Formula; Symmetry; Case; Functional; Result
PtAl; R-3m; -; DFT (PBEsol); "product of resistivity and electron mean free path in the ab plane 13.56 10⁻¹⁶ Ω m²; c-axis resistivity–mean free path product 7.344 10⁻¹⁶ Ω m²"
TiMoN (titanium molybdenum nitride); #109; -; r2SCAN meta-GGA; "product of resistivity and electron mean free path in the ab plane 12.00 10⁻¹⁶ Ω m²; c-axis resistivity–mean free path product 17.63 10⁻¹⁶ Ω m²; ν_VRH 0.305; longitudinal sound velocity v_l (polycrystalline) 7.047 km/s; isotropic aggregate V_S 3.731 km/s; θ_D from elastic constants 542.8 K"
Ca2N (calcium nitride); #166; at 3 GPa; DFT (PBEsol); "product of resistivity and electron mean free path in the ab plane 20.74 10⁻¹⁶ Ω m²; c-axis resistivity–mean free path product 176.1 10⁻¹⁶ Ω m²"
Ta2WN3 (tantalum tungsten nitride); #187; -; DFT (PBEsol); "product of resistivity and electron mean free path in the ab plane 10.62 10⁻¹⁶ Ω m²; c-axis resistivity–mean free path product 16.06 10⁻¹⁶ Ω m²; ν_VRH 0.264; longitudinal sound velocity v_l (polycrystalline) 6.486 km/s; isotropic aggregate V_S 3.671 km/s; θ_D from elastic constants 556.3 K"